Crystal, Symmetry, System, Functional, Remark, Result
amorphous In-Ga oxide (In:Ga = 2:1), -, "In atom (bonded to 5 O; to 6 O without the defect; 3.63 Å from the defect) at interstitial H (charge -1; as H on metal; nearest metals In at 1.8 Å, In at 2.0 Å, In at 3.0 Å, In at 3.4 Å and Ga at 3.5 Å)", HSE06 on r2SCAN geometries, "such values missed their lab check, which had only other elements; a learned potential made the glass; usually not the lowest form at this charge; includes a lasting rearrangement of the glass", C_Q(¹¹⁵In) 347 MHz
Si₂H₆* → SiH₃SiH₂* + H* on acac-precovered Rh(211) (1.7 acac/nm²), -, "1.78 nm² cell, acac: acetylacetonate", r2SCAN+rVV10//rev-vdW-DF2, not checked against measurements; it may split as it lands; the slab's lower magnetic state isn't used, reaction energy at infinite separation of the adsorbed species -2.33 eV
"P42/nmc tetragonal ZrO₂, Al on 12.5% of cation sites, compensating O vacancies on 3.12% of O sites", -, "polar-phase (001) in-plane lattice, ε∥ = -2%, this phase in its lowest-energy epitaxial orientation, single quasirandom Zr₂₈Al₄O₆₂ supercell", r2SCAN+rVV10, "not checked against measurements; the tetragonal cell is distorted, and is tetragonal only on average", shortest pseudocubic lattice parameter 4.926 Å; intermediate-length cell edge in the pseudocubic setting 5.138 Å; longest pseudocubic lattice constant 5.186 Å
reactant complex of the gas-phase reaction MoH2Cp2 + Si(OH)3(Si(OH)3) → MoH(Si(OH)3)Cp2 + SiH(OH)3, -, "singlet; second reactant: a molecular model of an oxygen vacancy, which is an Si-Si bond; surface modeled: silica", r2SCAN-D4//ωB97X-D3(BJ), not checked against measurements, "H(298 K) − ΣH(free reactants, 298 K) -52.7 kJ mol⁻¹"
alpha-Al₂O₃, R3̄c, "Zr_Al-Mg_Al pair, in the q = 0 charge state", r²SCAN, such values missed their lab check, "initial-state shift in O 1s core-electron binding energy (ΔCEBE) from its perfect-crystal value, for a single atom 3.0 Å from the defect center -0.58 eV; initial-state shift in O 1s core-electron binding energy (ΔCEBE) from its perfect-crystal value, for a single atom 3.1 Å from the defect center 0.11 eV; initial-state shift in O 1s core-electron binding energy (ΔCEBE) from its perfect-crystal value, for a single atom 3.2 Å from the defect center -0.63 eV; initial-state shift in O 1s core-electron binding energy (ΔCEBE) from its perfect-crystal value, for a single atom 3.3 Å from the defect center 0.49 eV"
bare β-Si3N4(10-10), -, "surface N atom (bonded to 4 Si; 1.9 Å below the adsorbate-free surface's top heavy atom) beside intact adsorbed aniline, coverage 0.76 per nm²", r2SCAN on r2SCAN+rVV10 geometries, "at best metastable, as a reacted form is lower; a bond of the surface opens", "Q_Bader of N (ground state) -2.29 e; Q_Bader of N (final state, incl. core-hole charge) -1.75 e"
Si(100)-(2×1) with H-saturated dimers (1 H on each dimer Si), -, "one impact of a neutral 50 eV Ar atom, incident 55° off normal, on a line 1.74 Å from H 1.4 Å above the top and 0.54 Å from H 1.4 Å above the top, slab at 0 K, depth measured down from the highest host atom, negative above it", r2SCAN molecular dynamics, "one trajectory, not a mean", distance of the incident particle from the nearest target atom 175.2 fs into the simulation 3.21 Å
cubic InP, F4̄3m, "Si on P's site at the In core of the 90° Shockley partial, Burgers vector 1/6⟨112⟩, line along ⟨110⟩, glide plane (111), core structure: glide set, with the double-period reconstruction, one defect per 16.7 Å of line", r²SCAN, "this method missed its lab check in Si; includes the potential of a charged line, which depends on the cell", "defect–dislocation binding energy at EF = EV + 0.54 eV, positive for attraction 0.83 eV; defect–dislocation binding energy at EF = EV + 1.03 eV, positive for attraction 0.26 eV"
amorphous In-Zn oxide (In:Zn = 1:1), -, "Zn atom (bonded to 4 O at 1.97 to 1.99 Å), defect-free, quenched sample 7", r²SCAN, such values missed their lab check; a learned potential made the glass, nuclear quadrupole coupling constant C_Q of ⁶⁷Zn -15.5 MHz; ηQ 0.77
amorphous In-Ga-Zn-O (In:Ga:Zn = 2:1:3), -, "H atom (neighbours Zn at 1.66 Å (which has 2 O), In at 1.79 Å (5 O); nearest O at 2.62 and 2.64 Å) at an O vacancy with one H 3.0 Å away (charge 0; as H on metal; the missing O was bonded to 2 In and 2 Zn; the metals nearest to the vacant site are In at 1.8 Å, Zn at 2.1 Å, Zn at 2.1 Å, Zn at 2.5 Å and Zn at 3.4 Å)", r²SCAN, a learned potential made the glass; the structure isn't a minimum in HSE06; this form is never the stable one in HSE06, s-orbital spin population in the atom's PAW sphere 0.005 electrons
cubic diamond (C), -, "point defect La_C, 1 × 10²⁰ cm⁻³ neutral defects, each with 1 unpaired spin", r2SCAN + T-matrix and Boltzmann transport, "this method missed its lab check; leaves out scattering by the defect's spin or reorientation; rough, as its electronic state depends on the k-points; the force constants are rough", mode-averaged phonon-defect scattering rate at 4 THz with only the interatomic force constants (IFCs) perturbed 1.0 ns⁻¹; mode-averaged phonon-defect scattering rate at 6 THz with only the interatomic force constants (IFCs) perturbed 6.2 ns⁻¹; mode-averaged phonon-defect scattering rate at 8 THz with only the interatomic force constants (IFCs) perturbed 27 ns⁻¹; mode-averaged phonon-defect scattering rate at 12 THz with only the interatomic force constants (IFCs) perturbed 330 ns⁻¹; mode-averaged phonon-defect scattering rate at 16 THz with only the interatomic force constants (IFCs) perturbed 200 ns⁻¹; mode-averaged phonon-defect scattering rate at 24 THz with only the interatomic force constants (IFCs) perturbed 150 ns⁻¹
"zinc-blende-type GaN alloyed with Li and Ti at cation fractions of 12.5% and 25%, respectively", -, "fully relaxed, single Ga₃₀Ti₁₂Li₆N₄₈ SQS", r2SCAN+rVV10, not checked against measurements, relative energy with respect to the wurtzite phase 87.6 meV per formula unit